First-principles data

GAM predicts that a (001) film of SnHfO4 (about 10 Å thick (on the ordered crystal's own axes)) has a calculated energy band gap of 2.4 eV.